Calculated properties

DFT (PBEsol) run on Al2Ti6O in #164, at 9 GPa finished: volume = 13.8 Å³/atom